Relaxed structures from a DFT study of N substituting for O at the (-111) twin boundary in monoclinic HfO2

They can include metastable forms and reference structures, such as a clean host or a free molecule. Learned potentials proposed many of the starting structures, and made any amorphous part.

A periodic cell (120 Hf and 240 O atoms), relaxed in r2SCAN:
360
Lattice="10.2331 -6.5272 0 9.9524 6.5272 0 3.0351 1.2752 31.4417" pbc="T T T"
O 1.601 0.652 0.023
O 8.329 0.651 0.024
O 15.057 0.652 0.024
O 9.976 -2.786 0.247
O 6.47 3.741 0.247
O 13.2 3.741 0.247
Hf 9.899 -4.996 0.507
O 6.22 -0.631 0.454
O 12.948 -0.631 0.453
Hf 6.394 1.53 0.508
Hf 13.122 1.531 0.507
O 9.444 5.896 0.453
Hf 8.227 -1.438 0.718
Hf 14.955 -1.438 0.717
Hf 11.451 5.09 0.717
Hf 5.015 -2.123 1.129
Hf 11.743 -2.123 1.13
Hf 8.239 4.403 1.128
O 6.935 -2.996 1.216
O 13.663 -2.996 1.215
Hf 3.216 1.489 1.233
Hf 9.944 1.489 1.233
Hf 16.672 1.489 1.232
O 10.16 3.531 1.215
O 3.427 -0.672 1.569
O 10.154 -0.673 1.57
O 16.883 -0.673 1.568
O 11.463 -4.145 1.819
O 7.959 2.382 1.818
O 14.687 2.382 1.818
O 8.682 -4.956 2.133
O 5.177 1.572 2.134
O 11.906 1.57 2.134
O 7.948 -0.989 2.78
O 14.677 -0.989 2.779
O 11.173 5.539 2.778
O 5.17 -1.821 3.166
O 11.899 -1.82 3.167
O 8.394 4.706 3.165
O 2.978 1.28 3.405
O 9.706 1.28 3.405
O 16.435 1.28 3.403
Hf 3.157 -0.907 3.695
Hf 9.883 -0.907 3.696
Hf 16.612 -0.908 3.693
O 9.728 -2.947 3.814
O 6.224 3.58 3.815
O 12.951 3.579 3.813
Hf 11.677 -3.866 3.968
Hf 8.172 2.662 3.967
Hf 14.9 2.661 3.966
Hf 8.435 -4.507 4.135
Hf 4.929 2.019 4.138
Hf 11.658 2.02 4.137
O 10.381 -5.394 4.309
O 6.877 1.134 4.309
O 13.604 1.133 4.308
Hf 6.689 -0.898 4.394
Hf 13.418 -0.899 4.393
Hf 9.915 5.627 4.39
O 6.92 -3.091 4.702
O 13.648 -3.091 4.704
O 10.143 3.436 4.703
O 4.698 -0.005 4.9
O 11.425 -0.005 4.903
O 18.155 -0.006 4.898
O 8.612 -0.795 5.288
O 15.34 -0.795 5.284
O 11.836 5.73 5.285
O 11.468 -3.408 5.958
O 7.964 3.117 5.958
O 14.691 3.118 5.955
O 8.666 -4.231 6.324
O 5.16 2.298 6.327
O 11.887 2.297 6.326
O 6.44 -1.122 6.543
O 13.168 -1.123 6.542
O 9.664 5.404 6.539
Hf 6.678 -3.317 6.848
Hf 13.405 -3.317 6.854
Hf 9.9 3.21 6.853
O 2.982 1.174 6.96
O 9.71 1.175 6.967
O 16.44 1.175 6.963
Hf 4.929 0.286 7.109
Hf 11.655 0.284 7.106
Hf 18.389 0.283 7.097
Hf 8.412 -0.378 7.294
Hf 15.141 -0.378 7.288
Hf 11.637 6.149 7.29
O 3.632 -1.27 7.421
O 10.36 -1.271 7.423
O 17.089 -1.269 7.416
Hf 10.172 -3.306 7.54
Hf 6.668 3.223 7.54
Hf 13.394 3.223 7.538
O 10.412 -5.498 7.848
O 13.629 1.029 7.848
O 6.905 1.03 7.852
O 8.185 -2.393 8.06
O 14.914 -2.391 8.061
O 11.409 4.135 8.06
O 12.111 -3.216 8.436
O 8.606 3.317 8.435
O 15.335 3.315 8.427
O 4.721 0.713 9.101
O 11.452 0.706 9.109
O 18.192 0.704 9.094
O 1.92 -0.091 9.482
O 8.65 -0.09 9.487
O 15.375 -0.092 9.477
O 9.929 -3.529 9.685
O 6.424 2.997 9.684
O 13.157 3 9.684
Hf 6.661 0.815 10.004
Hf 13.375 0.797 9.993
Hf 20.126 0.805 10.005
O 6.471 -1.224 10.074
O 13.194 -1.231 10.082
O 9.696 5.297 10.093
Hf 8.417 -2.115 10.249
Hf 15.142 -2.114 10.248
Hf 11.64 4.413 10.252
Hf 11.896 -2.774 10.436
Hf 8.398 3.751 10.436
Hf 15.127 3.776 10.416
O 13.854 -3.668 10.581
O 10.355 2.853 10.575
O 17.073 2.852 10.569
Hf 3.436 0.822 10.703
Hf 10.166 0.821 10.714
Hf 16.918 0.81 10.677
O 10.372 -1.368 10.984
O 17.102 -1.377 10.979
O 13.596 5.16 10.988
O 11.675 -4.797 11.236
O 8.175 1.73 11.235
O 14.904 1.723 11.214
O 5.376 0.887 11.587
O 12.128 0.892 11.614
O 18.843 0.888 11.591
O 8.179 -1.672 12.245
O 14.902 -1.625 12.241
O 11.41 4.866 12.249
O 12.11 -2.472 12.582
O 8.616 4.055 12.583
O 15.352 4.053 12.56
O 3.182 0.583 12.844
O 9.924 0.585 12.843
O 16.656 0.577 12.811
O 9.898 -3.617 13.145
Hf 10.137 -1.573 13.143
Hf 16.864 -1.584 13.143
O 6.405 2.913 13.134
Hf 15.078 2.028 13.244
O 13.161 2.91 13.17
Hf 13.363 4.953 13.152
Hf 11.836 -4.463 13.375
Hf 8.341 2.062 13.38
Hf 5.134 1.34 13.612
Hf 18.583 1.347 13.631
Hf 11.87 1.356 13.646
O 7.107 0.5 13.835
Hf 6.959 -1.612 13.858
Hf 13.687 -1.627 13.856
O 20.546 0.508 13.866
Hf 10.177 4.911 13.853
O 13.879 0.548 13.953
O 13.719 -3.791 14.069
O 10.227 2.727 14.083
O 16.84 2.688 14.139
O 5.02 -0.758 14.364
O 11.764 -0.76 14.385
O 18.457 -0.775 14.394
O 15.587 -1.38 14.727
O 8.872 -1.346 14.714
O 12.075 5.161 14.736
O 11.579 -3.709 15.475
O 5.302 2.131 15.508
O 12.048 2.161 15.54
O 18.748 2.157 15.515
O 8.075 2.796 15.475
O 14.781 3.238 15.776
O 6.938 -1.977 16.062
O 13.583 -1.999 16.062
O 10.066 4.544 16.06
O 3.497 0.293 16.199
O 10.235 0.333 16.183
O 16.945 0.334 16.2
Hf 13.616 -4.169 16.302
Hf 10.104 2.39 16.312
Hf 16.808 2.416 16.343
Hf 4.979 -1.183 16.509
Hf 11.747 -1.046 16.544
Hf 18.454 -1.043 16.543
Hf 8.415 -0.587 16.711
Hf 15.139 -0.603 16.703
Hf 11.631 5.939 16.722
O 6.439 0.264 16.92
Hf 10.152 -4.166 16.958
O 13.154 0.301 16.985
O 19.874 0.309 16.983
Hf 6.645 2.308 16.962
Hf 13.359 2.382 17.02
O 9.918 -2.013 17.238
O 16.637 -2.024 17.231
O 13.062 4.535 17.312
O 15.261 1.455 17.527
O 12.057 -5.055 17.555
O 8.561 1.473 17.565
O 4.605 2.476 17.919
O 11.316 2.501 17.944
O 18.056 2.508 17.927
O 12.065 -1.761 18.474
O 8.559 4.763 18.472
O 15.277 4.773 18.481
O 8.146 -0.919 18.832
O 14.874 -0.927 18.825
O 11.343 5.634 18.858
O 10.322 -3.976 19.144
O 6.82 2.543 19.143
O 13.551 2.551 19.171
Hf 10.11 -1.81 19.421
Hf 16.839 -1.818 19.413
Hf 13.321 4.741 19.448
O 10.316 0.247 19.468
O 17.042 0.247 19.45
O 3.576 0.255 19.487
Hf 11.836 -5.388 19.673
Hf 8.343 1.132 19.671
Hf 15.072 1.124 19.666
Hf 4.848 1.812 19.855
Hf 11.574 1.812 19.867
Hf 18.305 1.813 19.857
O 13.123 -3.849 20.075
Hf 6.609 -1.816 20.083
Hf 13.342 -1.818 20.084
O 9.613 2.675 20.091
O 16.341 2.672 20.065
Hf 9.83 4.713 20.09
O 6.375 0.366 20.39
O 13.104 0.363 20.388
O 19.821 0.375 20.399
O 8.585 -2.696 20.633
O 15.318 -2.697 20.631
O 11.806 3.837 20.641
O 11.394 -1.872 20.989
O 7.883 4.661 20.988
O 14.624 4.66 21
O 8.556 0.633 21.659
O 15.285 0.638 21.651
O 11.774 7.169 21.66
O 4.624 1.501 22.031
O 11.353 1.501 22.033
O 18.075 1.505 22.03
O 6.842 -1.603 22.246
O 13.57 -1.603 22.243
O 10.059 4.927 22.248
Hf 6.607 0.584 22.549
Hf 13.336 0.585 22.548
O 10.303 -3.897 22.632
Hf 20.061 0.589 22.552
O 6.802 2.628 22.629
O 13.527 2.628 22.634
Hf 15.078 -3.01 22.817
Hf 11.572 3.52 22.822
Hf 18.301 3.52 22.819
Hf 11.601 -2.354 22.983
Hf 8.094 4.173 22.983
Hf 14.825 4.172 22.988
O 9.647 -1.464 23.165
O 16.373 -1.464 23.162
Hf 3.111 0.58 23.247
Hf 9.84 0.579 23.248
Hf 16.569 0.579 23.247
O 12.868 5.065 23.165
O 13.108 -3.76 23.55
O 9.603 2.767 23.55
O 16.331 2.767 23.552
O 5.096 -0.337 23.763
O 11.826 -0.336 23.761
O 18.549 -0.334 23.763
O 7.892 0.521 24.138
O 14.621 0.519 24.134
O 21.348 0.523 24.139
O 15.281 -3.485 24.805
O 11.776 3.044 24.808
O 18.504 3.042 24.806
O 11.362 -2.661 25.163
O 7.856 3.867 25.162
O 14.585 3.866 25.166
O 3.347 0.8 25.397
O 10.076 0.799 25.398
O 16.802 0.799 25.397
Hf 13.342 -3.545 25.717
O 6.827 -1.507 25.733
O 13.555 -1.507 25.733
Hf 9.837 2.983 25.718
Hf 16.566 2.982 25.719
O 10.05 5.021 25.733
Hf 11.596 -0.641 25.937
Hf 18.324 -0.641 25.937
Hf 14.82 5.887 25.938
Hf 8.104 0.042 26.128
Hf 14.832 0.042 26.128
Hf 11.328 6.57 26.129
O 6.136 0.92 26.311
O 12.864 0.921 26.309
O 19.592 0.92 26.311
Hf 9.846 -3.559 26.376
Hf 6.341 2.968 26.375
Hf 13.069 2.968 26.378
O 9.62 -1.372 26.647
O 16.348 -1.372 26.647
O 12.843 5.156 26.648
O 11.818 -4.454 26.949
O 8.314 2.073 26.948
O 15.042 2.073 26.949
O 14.613 -3.609 27.326
O 11.108 2.919 27.327
O 17.837 2.919 27.327
O 11.84 -1.303 27.873
O 18.569 -1.304 27.874
O 15.064 5.223 27.874
O 7.889 -0.272 28.267
O 14.618 -0.272 28.266
O 11.113 6.255 28.267
O 10.085 -3.349 28.507
O 6.581 3.178 28.507
O 13.309 3.178 28.508
Hf 9.804 -1.163 28.81
Hf 16.532 -1.163 28.809
Hf 13.027 5.364 28.81
O 3.279 0.905 28.899
O 10.007 0.905 28.9
O 16.736 0.905 28.9
Hf 8.018 1.767 29.095
Hf 14.747 1.767 29.095
Hf 21.475 1.767 29.095
Hf 4.716 2.359 29.305
Hf 11.445 2.359 29.307
Hf 18.173 2.359 29.306
Hf 13.069 -1.207 29.472
Hf 9.564 5.32 29.473
Hf 16.293 5.321 29.472
O 6.188 0.867 29.625
O 12.916 0.866 29.624
O 19.644 0.866 29.625
O 12.991 -3.365 29.757
O 9.487 3.162 29.758
O 16.215 3.162 29.758
O 8.364 -2.019 30.057
O 15.092 -2.02 30.056
O 11.588 4.509 30.059
O 11.119 -1.004 30.299
O 17.847 -1.005 30.298
O 14.343 5.523 30.298
O 7.521 2.553 31.107
O 14.249 2.553 31.107
O 20.978 2.553 31.106

A periodic cell (120 Hf, 1 N and 239 O atoms, charge -1), relaxed in r2SCAN:
360
Lattice="10.2331 -6.5272 0 9.9524 6.5272 0 3.0351 1.2752 31.4417" pbc="T T T"
O 1.613 0.738 0.006
O 8.341 0.738 0.006
O 15.069 0.738 0.006
O 9.978 -2.701 0.234
O 6.474 3.826 0.234
O 13.202 3.826 0.234
O 6.234 -0.545 0.44
O 12.962 -0.545 0.439
O 9.458 5.982 0.44
Hf 9.911 -4.912 0.489
Hf 6.407 1.616 0.489
Hf 13.135 1.616 0.49
Hf 8.242 -1.351 0.703
Hf 14.97 -1.351 0.703
Hf 11.466 5.176 0.703
Hf 5.03 -2.043 1.102
Hf 11.758 -2.044 1.101
Hf 8.254 4.483 1.102
O 6.951 -2.912 1.197
O 13.68 -2.912 1.197
Hf 3.23 1.573 1.216
Hf 9.958 1.573 1.216
Hf 16.686 1.573 1.216
O 10.175 3.615 1.197
O 3.446 -0.587 1.547
O 10.175 -0.587 1.546
O 16.903 -0.587 1.546
O 11.48 -4.061 1.795
O 7.976 2.466 1.796
O 14.704 2.466 1.796
O 8.698 -4.87 2.112
O 5.194 1.657 2.113
O 11.922 1.657 2.113
O 7.972 -0.907 2.758
O 14.701 -0.907 2.758
O 11.197 5.62 2.759
O 5.194 -1.738 3.141
O 11.923 -1.739 3.14
O 8.418 4.789 3.141
O 2.999 1.362 3.384
O 9.727 1.362 3.385
O 16.455 1.362 3.384
Hf 3.181 -0.824 3.675
Hf 9.91 -0.825 3.674
Hf 16.638 -0.825 3.674
O 9.752 -2.864 3.792
O 6.248 3.663 3.794
O 12.976 3.663 3.793
Hf 11.701 -3.781 3.946
Hf 8.197 2.747 3.949
Hf 14.925 2.746 3.948
Hf 8.458 -4.425 4.117
Hf 4.955 2.102 4.118
Hf 11.682 2.103 4.119
O 10.406 -5.312 4.279
O 6.902 1.216 4.281
O 13.63 1.216 4.28
Hf 6.715 -0.817 4.373
Hf 13.443 -0.817 4.372
Hf 9.94 5.71 4.373
O 6.948 -3.008 4.678
O 13.678 -3.008 4.677
O 10.172 3.52 4.679
O 4.725 0.076 4.875
O 11.454 0.076 4.875
O 18.182 0.075 4.874
O 8.639 -0.711 5.262
O 15.367 -0.71 5.262
O 11.863 5.818 5.262
O 11.5 -3.33 5.93
O 7.994 3.197 5.934
O 14.722 3.198 5.932
O 8.697 -4.152 6.298
O 5.193 2.377 6.3
O 11.921 2.377 6.3
O 6.471 -1.043 6.517
O 13.2 -1.044 6.517
O 9.695 5.483 6.517
Hf 6.708 -3.237 6.832
Hf 13.441 -3.237 6.829
Hf 9.932 3.291 6.835
O 3.018 1.255 6.941
O 9.746 1.254 6.939
O 16.474 1.255 6.939
Hf 4.965 0.366 7.084
Hf 11.693 0.366 7.081
Hf 18.421 0.364 7.08
Hf 1.72 -0.299 7.276
Hf 8.447 -0.298 7.274
Hf 15.175 -0.298 7.274
O 3.668 -1.19 7.39
O 10.397 -1.191 7.39
O 17.124 -1.19 7.391
Hf 10.204 -3.226 7.517
Hf 6.702 3.301 7.525
Hf 13.428 3.302 7.522
O 10.447 -5.417 7.817
O 6.942 1.111 7.82
O 13.67 1.112 7.817
O 8.223 -2.315 8.029
O 14.951 -2.314 8.034
O 11.446 4.212 8.034
O 12.146 -3.131 8.399
O 8.64 3.395 8.409
O 15.369 3.396 8.406
O 4.773 0.778 9.077
O 11.5 0.786 9.074
O 18.227 0.782 9.072
O 1.961 -0.014 9.456
O 8.691 -0.013 9.452
O 15.416 -0.008 9.456
O 9.969 -3.456 9.655
O 6.464 3.073 9.663
O 13.192 3.076 9.659
O 6.514 -1.153 10.046
O 13.24 -1.149 10.043
Hf 6.697 0.881 9.983
Hf 13.424 0.887 9.978
Hf 20.15 0.878 9.975
O 9.732 5.374 10.041
Hf 8.46 -2.036 10.234
Hf 15.183 -2.035 10.238
Hf 11.676 4.492 10.239
Hf 11.944 -2.678 10.398
Hf 8.436 3.846 10.421
Hf 15.166 3.853 10.414
O 13.896 -3.597 10.542
O 10.389 2.93 10.549
O 17.12 2.93 10.543
Hf 3.508 0.89 10.685
Hf 10.229 0.889 10.678
Hf 16.953 0.894 10.673
O 10.421 -1.295 10.935
O 17.133 -1.293 10.948
O 13.632 5.231 10.954
O 11.727 -4.729 11.183
O 8.22 1.793 11.193
O 14.945 1.808 11.196
O 5.444 0.96 11.584
O 12.173 0.975 11.578
O 18.894 0.966 11.578
O 8.232 -1.579 12.215
O 14.937 -1.577 12.225
O 11.424 4.955 12.224
O 12.162 -2.403 12.528
O 15.391 4.135 12.541
O 8.658 4.163 12.536
O 9.987 0.647 12.791
O 3.234 0.654 12.791
O 16.687 0.657 12.78
O 9.968 -3.564 13.121
Hf 10.185 -1.519 13.128
Hf 16.91 -1.499 13.128
O 6.458 2.991 13.118
O 13.176 2.985 13.137
Hf 13.395 5.032 13.137
Hf 11.89 -4.437 13.225
Hf 15.102 2.12 13.249
Hf 8.365 2.063 13.258
Hf 18.612 1.435 13.648
Hf 5.257 1.402 13.687
Hf 11.894 1.425 13.651
Hf 13.724 -1.559 13.857
Hf 7.019 -1.468 13.858
O 13.898 0.623 13.918
O 20.63 0.619 13.927
Hf 10.204 4.984 13.852
O 13.609 -3.74 14.137
N 7.217 0.617 14.093
O 16.866 2.736 14.131
O 10.131 2.776 14.124
O 11.799 -0.672 14.331
O 18.51 -0.648 14.341
O 5.012 -0.704 14.358
O 8.953 -1.396 14.704
O 15.633 -1.292 14.695
O 12.119 5.236 14.695
O 5.278 2.32 15.516
O 12.033 2.282 15.5
O 18.762 2.27 15.506
O 14.784 3.257 15.73
O 11.55 -3.213 15.772
O 8.052 3.35 15.782
O 6.919 -1.877 16.042
O 13.657 -1.879 16.048
O 10.159 4.646 16.046
O 10.228 0.417 16.136
O 3.495 0.419 16.179
O 16.953 0.407 16.179
Hf 13.567 -4.033 16.329
Hf 10.07 2.488 16.316
Hf 16.8 2.482 16.314
Hf 4.968 -1.071 16.495
Hf 11.686 -1.081 16.484
Hf 18.426 -1.082 16.499
Hf 8.375 -0.466 16.632
Hf 15.124 -0.492 16.702
Hf 11.622 6.037 16.695
O 13.132 0.371 16.909
O 19.871 0.373 16.911
Hf 10.112 -4.082 16.994
O 6.355 0.378 16.987
Hf 6.606 2.442 16.984
Hf 13.345 2.434 16.986
O 9.82 -1.877 17.287
O 16.557 -1.896 17.305
O 13.063 4.624 17.287
O 12.028 -4.977 17.539
O 8.523 1.545 17.51
O 15.258 1.544 17.542
O 14.799 -3.927 17.935
O 11.302 2.579 17.92
O 18.031 2.583 17.927
O 12.031 -1.65 18.468
O 15.255 4.842 18.476
O 8.531 4.887 18.48
O 8.098 -0.794 18.84
O 14.829 -0.799 18.856
O 11.331 5.723 18.85
O 6.802 2.647 19.149
O 10.302 -3.878 19.155
O 13.523 2.642 19.154
Hf 10.064 -1.687 19.404
Hf 16.802 -1.694 19.422
Hf 13.303 4.828 19.417
O 3.558 0.35 19.478
O 10.283 0.355 19.478
O 17.012 0.352 19.49
Hf 8.309 1.223 19.647
Hf 11.817 -5.298 19.66
Hf 15.041 1.231 19.664
Hf 4.823 1.911 19.847
Hf 11.549 1.913 19.849
Hf 18.278 1.914 19.852
O 13.094 -3.753 20.076
Hf 6.584 -1.711 20.063
Hf 13.303 -1.714 20.069
O 9.591 2.776 20.059
O 16.322 2.775 20.079
Hf 9.806 4.813 20.073
O 6.345 0.471 20.396
O 13.072 0.472 20.399
O 19.804 0.473 20.398
O 8.562 -2.593 20.63
O 15.292 -2.599 20.635
O 11.788 3.928 20.634
O 11.367 -1.764 20.986
O 18.102 -1.769 20.995
O 14.596 4.764 20.992
O 8.531 0.747 21.648
O 15.259 0.741 21.658
O 21.99 0.74 21.655
O 4.603 1.601 22.032
O 11.33 1.604 22.032
O 18.06 1.603 22.034
O 6.822 -1.499 22.243
O 13.548 -1.5 22.242
O 10.047 5.027 22.245
Hf 6.586 0.687 22.537
Hf 13.313 0.688 22.541
Hf 20.043 0.688 22.541
O 10.286 -3.798 22.626
O 6.781 2.729 22.632
O 13.511 2.729 22.629
Hf 8.328 -2.904 22.802
Hf 15.057 -2.906 22.802
Hf 11.554 3.622 22.805
Hf 11.581 -2.253 22.963
Hf 8.078 4.273 22.972
Hf 14.808 4.274 22.968
O 9.627 -1.362 23.162
O 16.355 -1.363 23.165
Hf 3.093 0.679 23.235
Hf 9.819 0.68 23.232
Hf 16.549 0.679 23.237
O 12.852 5.164 23.166
O 13.092 -3.659 23.544
O 9.588 2.868 23.546
O 16.316 2.868 23.546
O 5.08 -0.238 23.759
O 11.807 -0.238 23.758
O 18.536 -0.239 23.76
O 7.876 0.625 24.132
O 14.604 0.627 24.136
O 21.333 0.628 24.135
O 15.267 -3.389 24.799
O 11.764 3.137 24.8
O 18.492 3.139 24.798
O 11.351 -2.565 25.157
O 7.847 3.962 25.161
O 14.576 3.962 25.159
O 3.336 0.898 25.391
O 10.063 0.898 25.39
O 16.792 0.898 25.392
Hf 13.33 -3.446 25.704
O 6.819 -1.409 25.722
O 13.546 -1.409 25.722
Hf 9.827 3.08 25.706
Hf 16.555 3.081 25.705
O 10.043 5.118 25.722
Hf 11.585 -0.543 25.92
Hf 18.314 -0.543 25.923
Hf 14.809 5.984 25.921
Hf 8.096 0.139 26.113
Hf 14.824 0.138 26.115
Hf 11.32 6.666 26.114
O 6.126 1.016 26.308
O 12.854 1.016 26.31
O 19.583 1.016 26.309
Hf 9.835 -3.463 26.36
Hf 6.33 3.064 26.361
Hf 13.06 3.064 26.362
O 9.613 -1.275 26.637
O 16.342 -1.275 26.638
O 12.838 5.252 26.638
O 11.811 -4.36 26.94
O 8.306 2.167 26.94
O 15.035 2.167 26.941
O 14.605 -3.507 27.319
O 11.101 3.021 27.319
O 17.83 3.021 27.318
O 11.837 -1.215 27.86
O 18.566 -1.215 27.861
O 15.062 5.312 27.861
O 7.89 -0.182 28.257
O 14.618 -0.182 28.258
O 11.113 6.345 28.258
O 10.081 -3.255 28.497
O 6.576 3.272 28.497
O 13.305 3.272 28.498
Hf 9.803 -1.071 28.796
Hf 16.532 -1.071 28.797
Hf 13.027 5.456 28.797
O 3.28 0.996 28.885
O 10.009 0.996 28.885
O 16.738 0.996 28.885
Hf 8.019 1.858 29.077
Hf 14.747 1.858 29.078
Hf 21.475 1.858 29.077
Hf 14.951 -4.078 29.289
Hf 11.446 2.449 29.29
Hf 18.175 2.45 29.289
Hf 13.068 -1.116 29.456
Hf 9.564 5.411 29.456
Hf 16.292 5.411 29.456
O 6.188 0.957 29.606
O 12.916 0.957 29.607
O 19.645 0.957 29.607
O 12.997 -3.274 29.741
O 9.493 3.253 29.742
O 16.221 3.253 29.741
O 8.368 -1.919 30.058
O 15.096 -1.918 30.06
O 11.592 4.609 30.06
O 11.123 -0.914 30.282
O 17.852 -0.914 30.283
O 14.347 5.613 30.283
O 7.532 2.636 31.088
O 14.261 2.636 31.089
O 20.989 2.636 31.088
